Simulation summary

La$_{17}$GdCu$_6$O$_{36}$ in C2/m, (11$\bar{1}$) facet; r²SCAN+U (remark: may be polar); surface energy per unit area 1.1 J m-2
Gd$_3$NSe$_3$ in Pnma, (001) facet; r²SCAN+rVV10; surface energy per unit area 0.6 J m-2